Crystal; Space group; System; Functional; Typical Pt–Pt nearest-neighbor distance [Å]; Typical dNN(Pt→Al) [Å]; Typical Al–Al nearest-neighbor distance [Å]
trigonal Al3Pt2; P-3m1; aluminum atoms randomly occupying platinum lattice sites, 6.0 defects per 100 lattice sites, i.e. 15% of the Pt sublattice; DFT (PBEsol); 2.97; 2.48; 2.78